## Sc4ZnAl3 (Im-3m)
r²SCAN results
volume: 19 Å³ per atom

## Sc2TeI2 (R-3m)
r2SCAN+D4 results
volume: 31 Å³ per atom

## ZrTi2Ga4 (I4/mmm)
r²SCAN results
volume: 17 Å³ per atom

## perovskite TbVO3 (Pnma)
r²SCAN results
volume: 11 Å³ per atom

## ordered Sn0.75Si0.25O2 (Immm)
r²SCAN results
volume: 11 Å³ per atom

## ordered In0.125Ga0.875N (Cm)
r²SCAN results
volume: 12 Å³ per atom

## Pd2Ge (Pnma)
r²SCAN results
volume: 15 Å³ per atom

## Lu2CBi (P63/mmc)
r²SCAN results
volume: 21 Å³ per atom